Computed values

trigonal Al4C4Hf [P-3m1], lithium in an interstitial position / DFT (r2SCAN) / binding energy of one added Li atom: 0.25 eV / voltage for one added Li atom: 0.25 V / volume that one added Li atom takes up: 4.0 Å³ / change of the cell's net moment with one Li atom added: 0.00 μB
tetragonal Ba3O7Zr2 [I4/mmm], lithium in an interstitial position / SCAN (remark: may include the filling of a band) / binding energy of one added Li atom: -1.57 eV / voltage for one added Li atom: -1.57 V
Ca2Zr3O8 [C2/m], interstitial Li / DFT (r2SCAN) (remark: may include the filling of a band) / binding energy of one added Li atom: -0.43 eV / voltage for one added Li atom: -0.43 V
monoclinic O9Sr3W2 [C2/c], lithium in an interstitial position / DFT (r2SCAN) (remark: may include the filling of a band) / binding energy of one added Li atom: 0.06 eV / voltage for one added Li atom: 0.06 V